DFT results

HSE06 gives a vanadium substitutional on Al in sapphire (alumina) (charge -1, spin 3/2, about C3 symmetry, nucleus: Al with 6 O at 1.86 to 1.99 Å, 3.51 Å from the atom with the most spin, mean of 3 alike) (remark: the isotropic part lacks core polarization) a smallest-magnitude principal value of the ²⁷Al hyperfine tensor of 3.49 MHz, an intermediate-magnitude principal value of the ²⁷Al hyperfine tensor of 3.54 MHz and a largest-magnitude principal component of A(²⁷Al) of 5.34 MHz.

HSE06 gives the (S_N–Sc_Al) defect complex in aluminum nitride (charge 0, spin 1/2, about Cs symmetry, nucleus: Al with 3 N at 1.85 to 1.87 Å and 1 S at 2.19 Å, 3.8 Å from the atom with the most spin) (remark: the isotropic part lacks core polarization) a smallest-magnitude principal value of the ²⁷Al hyperfine tensor of 49.3 MHz, an intermediate-magnitude principal value of the ²⁷Al hyperfine tensor of 49.4 MHz and a largest-magnitude principal component of A(²⁷Al) of 59.6 MHz.